* PdCo4Ni [P3m1, no. 156]: DFT (PBEsol) formation energy 0.06 eV/atom
* CuSrBaAsO [Cm, no. 8]: SevenNet-0+D3(BJ) (machine-learned potential) bulk modulus 46 GPa
* SnCs2Cl2At2 [I4/mmm, no. 139]: DFT-LDA theoretical minimum direct band gap 1.421 eV
* Ir2Nb3Zr3 [Pmm2, no. 25], under +3.38% shear between [100] and [001]: PBEsol+DMFT largest local d moment surviving at long times in the paramagnet 0.092 μ_B, largest instantaneous d-shell moment m_inst 1.739 μ_B, quasiparticle mass enhancement 1.049